DFT results

Cr$_5$Ir (P4/mmm, no. 123)
functional: r²SCAN
product of resistivity and electron mean free path along the least favourable axis: 28.0 ×10⁻¹⁶ Ω m²
transport spin polarization: 43 %